First-principles data

Formula	System	Method	Remark	Result
amorphous Si2N2O with 1.7 NH2, 3.4 OH and 3.4 NH per nm²	reaction NH2* + H2S → SH* + NH3 (surface group's replacement), cell area 1.18 nm²	transition-state theory on RPBE//r2SCAN+rVV10	not checked against measurements; a higher saddle may lie on the way; its edge-sharing tetrahedra may be unusually reactive; one patch of a glass that a learned potential made	log10 of the number of barrier crossings per second per free site from the gas at 1 Torr and 100 °C -10.4; log10 of the number of barrier crossings per second per free site from the gas at 1 Torr and 200 °C -7.9; log10 of the number of barrier crossings per second per free site from the gas at 1 Torr and 300 °C -6.2; log10 of the number of barrier crossings per second per free site from the gas at 1 Torr and 400 °C -5.1
H:Si(100)-2×1 with both atoms of every dimer singly terminated	reaction Si-H* + InCp → Si-In* + CpH (ligand exchange on a hydrogen-ended surface), cell area 1.18 nm²	transition-state theory on HSE06-D3(BJ)//r2SCAN+rVV10	not checked against measurements	log10 of the number of barrier crossings per second per free site from the gas at 1 Torr and 100 °C -6.3; log10 of the number of barrier crossings per second per free site from the gas at 1 Torr and 200 °C -4.5; log10 of the number of barrier crossings per second per free site from the gas at 1 Torr and 300 °C -3.3; log10 of the number of barrier crossings per second per free site from the gas at 1 Torr and 400 °C -2.4; log10 of the first-order rate constant in s⁻¹ for barrier crossing from the adsorbed state at 100 °C -0.6; log10 of the first-order rate constant in s⁻¹ for barrier crossing from the adsorbed state at 200 °C 2.2
m-ZrO2(-111) fluorinated to 18.0 F per nm²	ligand transfer F* + AlCl(CH3)2 → Cl* + AlF(CH3)2, which hands Cl to a top Zr atom (originally bonded to 5 F and 3 O; already with 1 Cl in place of as many F), 1.33 nm² supercell	transition-state theory on ωB97M-V//r2SCAN+rVV10	r2SCAN+rVV10 missed its lab check on barriers; a lower path may exist; the products lie above the transition state; the starting surface has a lower form; the surface is metastable, as it has a lower form	common logarithm of the reaction frequency per free site in s⁻¹ at 350 °C, gas supplied at 1 Torr 4.3; log10 of the first-order rate constant in s⁻¹ for reaction of the adsorbed reactant at 150 °C 3.3; log10 of the first-order rate constant in s⁻¹ for reaction of the adsorbed reactant at 250 °C 5.0; log10 of the first-order rate constant in s⁻¹ for reaction of the adsorbed reactant at 350 °C 6.2
α-cristobalite SiO2(101) with 4.9 single silanols per nm²	etch step (*O)3SiF + Cl2(g) → (*O)2SiClF + *OCl (Cl2 breaking the Si-O back bond), 1.63 nm² cell	transition-state theory on HSE06-D3(BJ)//r2SCAN+rVV10	r2SCAN+rVV10 missed its lab check on barriers; a lower path may exist	decadic logarithm of the barrier-crossing frequency per vacant site in s⁻¹ from the gas at 1 Torr and 25 °C -55.4; decadic logarithm of the barrier-crossing frequency per vacant site in s⁻¹ from the gas at 1 Torr and 250 °C -30.5; decadic logarithm of the barrier-crossing frequency per vacant site in s⁻¹ from the gas at 1 Torr and 600 °C -17.1; base-10 logarithm of the first-order rate constant in s⁻¹ for reaction of the adsorbed reactant at 25 °C -50.7; base-10 logarithm of the first-order rate constant in s⁻¹ for reaction of the adsorbed reactant at 250 °C -23.6; base-10 logarithm of the first-order rate constant in s⁻¹ for reaction of the adsorbed reactant at 600 °C -9.2
bare tetragonal SrTiO3(001), SrO-ended	etch step SF6(g) → 2 F (each on 2 Sr) + SF4 (on 1 Sr), where the SF4 is held only through its F, with no bond from its S to the surface (SF6 breaking its S-F bond), 1.21 nm² cell	transition-state theory on RPBE//r2SCAN+rVV10	not checked against measurements; a spin crossing wasn't calculated	common logarithm of the reaction frequency per free site in s⁻¹ at 25 °C, gas supplied at 1 Torr 1.2; common logarithm of the reaction frequency per free site in s⁻¹ at 250 °C, gas supplied at 1 Torr 2.5; common logarithm of the reaction frequency per free site in s⁻¹ at 600 °C, gas supplied at 1 Torr 3.5
hydroxylated cubic bixbyite Y2O3(111) with 3.1 bridging OH groups per nm²	reaction O-Y(MeCp)2* + H2O → O-Y(MeCp)(OH)* + MeCpH (co-reactant's ligand exchange; following O-H* + Y(MeCp)3 → O-Y(MeCp)2* + MeCpH; the grafted Y is bonded to one O and one OH of the surface), 1.94 nm² supercell	transition-state theory on HSE06-D3(BJ)//r2SCAN+rVV10	r2SCAN+rVV10 missed its lab check on barriers; the barrier may be largely the molecule's release from another site; the products lie above the transition state	log10 of the number of barrier crossings per second per free site from the gas at 1 Torr, 200 °C 2.2; log10 of the number of barrier crossings per second per free site from the gas at 1 Torr, 300 °C 2.2; log10 of the number of barrier crossings per second per free site from the gas at 1 Torr, 400 °C 2.2; log₁₀ of the first-order rate constant for reaction from the adsorbed state, in s⁻¹, at 100 °C 0.2; log₁₀ of the first-order rate constant for reaction from the adsorbed state, in s⁻¹, at 200 °C 2.9; log₁₀ of the first-order rate constant for reaction from the adsorbed state, in s⁻¹, at 300 °C 4.7
TiN(111) with Ti termination, clean	etch step CH3F(g) → CH3 (on 3 Ti) + F (on 3 Ti) (CH3F breaking its C-F bond), 0.93 nm² supercell	transition-state theory on rev-vdW-DF2//r2SCAN+rVV10	not checked against measurements; its electronic state is in doubt; r2SCAN+rVV10's magnetism here may be an artefact	common logarithm of the reaction frequency per free site in s⁻¹ at 600 °C, gas supplied at 1 Torr 4.8; log10 of the first-order rate constant in s⁻¹ for reaction of the adsorbed reactant at 25 °C 11.0; log10 of the first-order rate constant in s⁻¹ for reaction of the adsorbed reactant at 250 °C 11.9
clean InP(001)-2×4 with heterodimers	reaction Bi(CH3)3(g) → Bi(CH3)2* + CH3* (dissociative adsorption; Bi(CH3)2 goes to the In atom and CH3 to the P atom) at the two atoms of one dimer (bare In and bare P), cell area 2.77 nm²	transition-state theory on rev-vdW-DF2//r2SCAN+rVV10	r2SCAN+rVV10 missed its lab check on barriers	log10 of the number of barrier crossings per second per free site from the gas at 1 Torr and 400 °C -9.4; log10 of the number of barrier crossings per second per free site from the gas at 1 Torr and 550 °C -7.3; log10 of the number of barrier crossings per second per free site from the gas at 1 Torr and 700 °C -5.8; log10 of the first-order rate constant in s⁻¹ for barrier crossing from the adsorbed state at 400 °C -1.7; log10 of the first-order rate constant in s⁻¹ for barrier crossing from the adsorbed state at 550 °C 0.9; log10 of the first-order rate constant in s⁻¹ for barrier crossing from the adsorbed state at 700 °C 2.8
(100) surface of β-ZrF4	ligand transfer F* + SiBr4 → Br* + SiFBr3, which hands Br to a top Zr atom (originally bonded to 6 F), 1.54 nm² supercell	transition-state theory on ωB97M-V//r2SCAN+rVV10	r2SCAN+rVV10 missed its lab check on barriers	common logarithm of the reaction frequency per free site in s⁻¹ at 150 °C, gas supplied at 1 Torr -3.8; common logarithm of the reaction frequency per free site in s⁻¹ at 250 °C, gas supplied at 1 Torr -3.1; common logarithm of the reaction frequency per free site in s⁻¹ at 350 °C, gas supplied at 1 Torr -2.7; log10 of the first-order rate constant in s⁻¹ for reaction of the adsorbed reactant at 150 °C 2.3; log10 of the first-order rate constant in s⁻¹ for reaction of the adsorbed reactant at 250 °C 4.1; log10 of the first-order rate constant in s⁻¹ for reaction of the adsorbed reactant at 350 °C 5.3
Ge(111), with one H on each top Ge atom	etch step (*Ge)3GeCl + H2O(g) → (*Ge)2GeCl(OH) + *GeH (H2O breaking the Ge-Ge back bond), 1.25 nm² cell	transition-state theory on rev-vdW-DF2//r2SCAN+rVV10	r2SCAN+rVV10 missed its lab check on barriers	common logarithm of the reaction frequency per free site in s⁻¹ at 25 °C, gas supplied at 1 Torr -29.3; common logarithm of the reaction frequency per free site in s⁻¹ at 250 °C, gas supplied at 1 Torr -15.8; common logarithm of the reaction frequency per free site in s⁻¹ at 600 °C, gas supplied at 1 Torr -8.5; log10 of the first-order rate constant in s⁻¹ for reaction of the adsorbed reactant at 25 °C -23.2; log10 of the first-order rate constant in s⁻¹ for reaction of the adsorbed reactant at 250 °C -8.7
strained H/GaN(0001) (ε∥ = −3.0%, H-covered away from the active site)	reaction NH3(g) + CH3* → NH2* + CH4(g) (exchange with a surface group; the molecule's H atom bonds to the surface group's C atom, and the rest of the molecule stays on the surface) at a surface Ga atom, θ_H = 0.75 ML, neighbouring Ga site occupied by H, cell area 0.99 nm²	transition-state theory on RPBE//r2SCAN+rVV10	not checked against measurements	log10 of the number of barrier crossings per second per free site from the gas at 1 Torr, 700 °C -0.1; log10 of the number of barrier crossings per second per free site from the gas at 1 Torr, 900 °C 0.3; log10 of the number of barrier crossings per second per free site from the gas at 1 Torr, 1100 °C 0.6; log₁₀ of the first-order rate constant for reaction from the adsorbed state, in s⁻¹, at 700 °C 6.0; log₁₀ of the first-order rate constant for reaction from the adsorbed state, in s⁻¹, at 900 °C 7.3; log₁₀ of the first-order rate constant for reaction from the adsorbed state, in s⁻¹, at 1100 °C 8.1
hydrogen-covered AlN(000-1)	reaction Zn(C2H5)2(g) + H* → ZnC2H5* + C2H6(g) (exchange with a surface group; the molecule's C atom bonds to the surface group's H atom, and the rest of the molecule stays on the surface) at a surface N atom, 0.75 ML H (per top-layer atom), cell area 1.00 nm²	transition-state theory on r2SCAN+rVV10	not checked against measurements	log10 of the number of barrier crossings per second per free site from the gas at 1 Torr and 1100 °C 1.8; log10 of the number of barrier crossings per second per free site from the gas at 1 Torr and 1350 °C 1.8; log10 of the number of barrier crossings per second per free site from the gas at 1 Torr and 1600 °C 1.8; log10 of the first-order rate constant in s⁻¹ for barrier crossing from the adsorbed state at 1100 °C 9.3; log10 of the first-order rate constant in s⁻¹ for barrier crossing from the adsorbed state at 1350 °C 9.9; log10 of the first-order rate constant in s⁻¹ for barrier crossing from the adsorbed state at 1600 °C 10.3
NH2/NH-terminated β-Si3N4(0001) (6.0 NH2/nm², 6.0 NH/nm²)	etch step (*N)2(*NH)Si(OH) + HCl(g) → (*N)2(*NH)SiCl + H2O(g) (HCl replacing OH), cell area 1.50 nm²	transition-state theory on HSE06-D3(BJ)//r2SCAN+rVV10 with a ωB97M-V cluster correction	r2SCAN+rVV10 missed its lab check on barriers; a higher saddle may lie on the way	decadic logarithm of the barrier-crossing frequency per vacant site in s⁻¹ from the gas at 1 Torr and 250 °C -12.9; decadic logarithm of the barrier-crossing frequency per vacant site in s⁻¹ from the gas at 1 Torr and 600 °C -6.5
dimerized Si0.5Ge0.5(100)-2×1 with one H adsorbed at each end of every dimer	reaction Si-H* + AlCl3 → Si-AlCl2* + HCl (ligand exchange on a hydrogen-ended surface), 1.22 nm² supercell	transition-state theory on rev-vdW-DF2//r2SCAN+rVV10	not checked against measurements; one random arrangement of the alloy; the products lie above the transition state	log10 of the number of barrier crossings per second per free site from the gas at 1 Torr, 100 °C -7.2; log10 of the number of barrier crossings per second per free site from the gas at 1 Torr, 200 °C -5.3; log10 of the number of barrier crossings per second per free site from the gas at 1 Torr, 300 °C -4.0; log10 of the number of barrier crossings per second per free site from the gas at 1 Torr, 400 °C -3.0; log₁₀ of the first-order rate constant for reaction from the adsorbed state, in s⁻¹, at 100 °C -4.6; log₁₀ of the first-order rate constant for reaction from the adsorbed state, in s⁻¹, at 200 °C -0.9
bare cubic TaN(100), distorted	etch step CH3F(g) → CH3 (on 1 Ta) + F (on 1 Ta) (CH3F breaking its C-F bond), 1.54 nm² supercell	transition-state theory on RPBE//r2SCAN+rVV10	not checked against measurements; its electronic state is in doubt; the ideal slab's distortion is peculiar to this cell	common logarithm of the reaction frequency per free site in s⁻¹ at 25 °C, gas supplied at 1 Torr -11.0; common logarithm of the reaction frequency per free site in s⁻¹ at 250 °C, gas supplied at 1 Torr -5.0; common logarithm of the reaction frequency per free site in s⁻¹ at 600 °C, gas supplied at 1 Torr -1.5
(0001)-oriented LaF3 surface	ligand transfer F* + B(OCH3)3 → OCH3* + BF(OCH3)2, which hands OCH3 to a top La atom (originally bonded to 9 F), 1.33 nm² supercell	transition-state theory on rev-vdW-DF2//r2SCAN+rVV10	r2SCAN+rVV10 missed its lab check on barriers; a higher saddle may lie on the way; a lower path may exist; the products lie above the transition state; the saddle covers only a later part of the step	common logarithm of the reaction frequency per free site in s⁻¹ at 150 °C, gas supplied at 1 Torr -3.7; common logarithm of the reaction frequency per free site in s⁻¹ at 250 °C, gas supplied at 1 Torr -3.2; common logarithm of the reaction frequency per free site in s⁻¹ at 350 °C, gas supplied at 1 Torr -2.8; log10 of the first-order rate constant in s⁻¹ for reaction of the adsorbed reactant at 150 °C -0.4; log10 of the first-order rate constant in s⁻¹ for reaction of the adsorbed reactant at 250 °C 2.1; log10 of the first-order rate constant in s⁻¹ for reaction of the adsorbed reactant at 350 °C 3.9
5-fold site on the ScF3(100) surface	ligand transfer F* + GeCl4 → Cl* + GeFCl3, which hands Cl to a top Sc atom (originally bonded to 5 F), 1.62 nm² supercell	transition-state theory on r2SCAN+rVV10	this method missed its lab check on barriers; the products lie above the transition state	common logarithm of the reaction frequency per free site in s⁻¹ at 150 °C, gas supplied at 1 Torr 2.9; common logarithm of the reaction frequency per free site in s⁻¹ at 250 °C, gas supplied at 1 Torr 2.4; common logarithm of the reaction frequency per free site in s⁻¹ at 350 °C, gas supplied at 1 Torr 2.0; log10 of the first-order rate constant in s⁻¹ for reaction of the adsorbed reactant at 150 °C 6.3; log10 of the first-order rate constant in s⁻¹ for reaction of the adsorbed reactant at 250 °C 7.6; log10 of the first-order rate constant in s⁻¹ for reaction of the adsorbed reactant at 350 °C 8.5
4H-SiC(11-20) passivated with hydrogen except at the sites involved	reaction SiCl2(g) + CH3* → CH2(SiHCl2)* (insertion in a surface bond) at a surface Si atom, a neighbouring C is H-terminated, 1.07 nm² supercell	transition-state theory on RPBE//r2SCAN+rVV10	not checked against measurements; a higher saddle may lie on the way	log10 of the number of barrier crossings per second per free site from the gas at 1 Torr and 1100 °C -5.7; log10 of the number of barrier crossings per second per free site from the gas at 1 Torr and 1350 °C -4.4; log10 of the number of barrier crossings per second per free site from the gas at 1 Torr and 1600 °C -3.5
clean rutile GeO2(110) surface	etch step COF2(g) → COF (on 1 O) + F (on 1 Ge) (COF2 breaking its C-F bond), cell area 1.07 nm²	transition-state theory on rev-vdW-DF2//r2SCAN+rVV10	not checked against measurements; sensitive to the slab's thickness	decadic logarithm of the barrier-crossing frequency per vacant site in s⁻¹ from the gas at 1 Torr and 25 °C 0.2; decadic logarithm of the barrier-crossing frequency per vacant site in s⁻¹ from the gas at 1 Torr and 250 °C 0.4; decadic logarithm of the barrier-crossing frequency per vacant site in s⁻¹ from the gas at 1 Torr and 600 °C 0.8; base-10 logarithm of the first-order rate constant in s⁻¹ for reaction of the adsorbed reactant at 25 °C 2.7; base-10 logarithm of the first-order rate constant in s⁻¹ for reaction of the adsorbed reactant at 250 °C 6.9; base-10 logarithm of the first-order rate constant in s⁻¹ for reaction of the adsorbed reactant at 600 °C 9.1
Ni(100) at zero adsorbate coverage	etch step CH3F(g) → CH3 (on 2 Ni) + F (on 2 Ni) (CH3F breaking its C-F bond), 0.96 nm² supercell	transition-state theory on rev-vdW-DF2//r2SCAN+rVV10	not checked against measurements; a lower path may exist	common logarithm of the reaction frequency per free site in s⁻¹ at 25 °C, gas supplied at 1 Torr -10.0; common logarithm of the reaction frequency per free site in s⁻¹ at 250 °C, gas supplied at 1 Torr -4.1; common logarithm of the reaction frequency per free site in s⁻¹ at 600 °C, gas supplied at 1 Torr -0.7; log10 of the first-order rate constant in s⁻¹ for reaction of the adsorbed reactant at 25 °C -2.9; log10 of the first-order rate constant in s⁻¹ for reaction of the adsorbed reactant at 250 °C 3.9
Al(111) surface, no adsorbates or surface termination groups	reaction CoCp(CO)2 → Co(C5H5)(CO)* + CO* (dissociative adsorption), 1.10 nm² supercell	transition-state theory on rev-vdW-DF2//r2SCAN+rVV10	r2SCAN+rVV10 missed its lab check on barriers; a higher saddle may lie on the way	log10 of the number of barrier crossings per second per free site from the gas at 1 Torr, 300 °C 3.0; log10 of the number of barrier crossings per second per free site from the gas at 1 Torr, 400 °C 2.6; log₁₀ of the first-order rate constant for reaction from the adsorbed state, in s⁻¹, at 100 °C -1.3; log₁₀ of the first-order rate constant for reaction from the adsorbed state, in s⁻¹, at 200 °C 1.7; log₁₀ of the first-order rate constant for reaction from the adsorbed state, in s⁻¹, at 300 °C 3.7; log₁₀ of the first-order rate constant for reaction from the adsorbed state, in s⁻¹, at 400 °C 5.1
bare Ge(001)-2×1 surface	reaction Si3H8(g) → SiH(SiH3)2* + H* (dissociative adsorption; SiH(SiH3)2 goes to the Sn atom and H to the Ge atom) at neighbouring atoms of two dimers in one row (bare Ge and bare Sn), 2.56 nm² supercell	transition-state theory on RPBE//r2SCAN+rVV10	r2SCAN+rVV10 missed its lab check on barriers; a state with two lone dangling bonds may have a lower, spin-polarized form	log10 of the number of barrier crossings per second per free site from the gas at 1 Torr, 300 °C -7.4; log10 of the number of barrier crossings per second per free site from the gas at 1 Torr, 400 °C -6.2; log10 of the number of barrier crossings per second per free site from the gas at 1 Torr, 500 °C -5.3
hydroxylated α-Al2O3(0001) with 15.3 bridging OH per nm²	reaction O-H* + BMe3 → O-BMe2* + CH4 (first ligand exchange), cell area 1.37 nm²	transition-state theory on HSE06-D3(BJ)//r2SCAN+rVV10	r2SCAN+rVV10 missed its lab check on barriers	log10 of the number of barrier crossings per second per free site from the gas at 1 Torr and 100 °C -12.6; log10 of the number of barrier crossings per second per free site from the gas at 1 Torr and 200 °C -10.2; log10 of the number of barrier crossings per second per free site from the gas at 1 Torr and 300 °C -8.6; log10 of the number of barrier crossings per second per free site from the gas at 1 Torr and 400 °C -7.5; log10 of the first-order rate constant in s⁻¹ for barrier crossing from the adsorbed state at 100 °C -7.3; log10 of the first-order rate constant in s⁻¹ for barrier crossing from the adsorbed state at 200 °C -3.5
uncovered (010) surface of beta-phase Ga2O3	etch step Cl2(g) → Cl (on 1 O) + Cl (on 2 Ga), with the surface's O-Ga formed (Cl2 breaking its Cl-Cl bond), cell area 1.37 nm²	transition-state theory on RPBE//r2SCAN+rVV10	not checked against measurements; the surface is metastable, as it has a lower form	decadic logarithm of the barrier-crossing frequency per vacant site in s⁻¹ from the gas at 1 Torr and 600 °C 1.0; base-10 logarithm of the first-order rate constant in s⁻¹ for reaction of the adsorbed reactant at 25 °C 8.3; base-10 logarithm of the first-order rate constant in s⁻¹ for reaction of the adsorbed reactant at 250 °C 9.9